Computed values

optB86b-vdW on r²SCAN geometries gives dissolved Ag in Pd2Si (P-62m) (rich limits set by the pure elements or spontaneous vacancies, ignoring other compounds) (remark: the same calculation in r2SCAN missed its lab check) an equilibrium activation energy Q for diffusion via Pd vacancies in the Pd-rich limit, measured from its lowest-energy site of 3.94 eV and a Si-rich equilibrium activation enthalpy of diffusion via V_Pd, with its most stable site as the zero of energy of 1.91 eV.